clean RuAl(110) surface, surface Al atom (bonded to 6 Ru and 3 Al, and to Cl of the adsorbate; level with the adsorbate-free surface's top heavy atom) beside reacted WOCl4 (split into Cl3OW (on Al and Ru) and Cl (on Al and Ru)), surface concentration Γ = 1.00 nm⁻² by PBEsol ΔSCF on r2SCAN+rVV10 geometries (remark: its lab check passed, but had no case like this; other products may be lower) → Al 2p3/2 CLS relative to the substrate component 0.57 eV